First-principles data

Crystal & Case & Functional & Remark & Result \\
\hline
AbA/CaC/AbA-stacked 3-layer MoS2 & anion positions in capital letters, lowest atomic plane first & DFT-LDA & not checked against measurements & spacing between the facing atomic planes of layers 1 and 2 (from the bottom) 2.894 Å; spacing between the facing atomic planes of layers 2 and 3 (from the bottom) 2.894 Å \\
8-layer stack of BN in Ab Bc Ca Ab Bc Ca Ab Bc stacking & anion positions in capital letters, lowest atomic plane first & r2SCAN+rVV10 & - & spacing between the facing atomic planes of layers 1 and 2 (from the bottom) 3.277 Å; spacing between the facing atomic planes of layers 2 and 3 (from the bottom) 3.263 Å; spacing between the facing atomic planes of layers 3 and 4 (from the bottom) 3.260 Å; spacing between the facing atomic planes of layers 4 and 5 (from the bottom) 3.259 Å; spacing between the facing atomic planes of layers 5 and 6 (from the bottom) 3.260 Å; spacing between the facing atomic planes of layers 6 and 7 (from the bottom) 3.263 Å \\